Simulation summary

## filled skutterudite LaFe4Sb12
r2SCAN+D4 results
spin magnetic moment of Fe: 1.04 Bohr magnetons